compound & space group & case & functional & remark & ²⁷Al nuclear quadrupole coupling constant (NQCC) [MHz] \\
\hline
wurtzite aluminum nitride & P6₃mc, No. 186 & Si replacing N, charge +1, spin 1, about Cs symmetry, nucleus: Al with 4 N at 1.86 to 1.93 Å, 4.7 Å from the atom with the most spin, mean of 2 alike & PBEsol on HSE06 geometries & the sign means little, as η is near 1 & -5.80 \\
α-alumina & - & N replacing O paired with N replacing O, charge +1, spin 1/2, about C1 symmetry, nucleus: Al with 5 O at 1.84 to 1.99 Å and 1 N at 1.93 Å, 1.93 Å from the atom with the most spin & r2SCAN on HSE06 geometries & the sign means little, as η is near 1 & -4.72 \\